Computed values

Si: silicon with 3 B, 1 N and 1 H added, and 3 Si removed, in charge state −2, structure f248b6 by r²SCAN => E − E_start -0.55 eV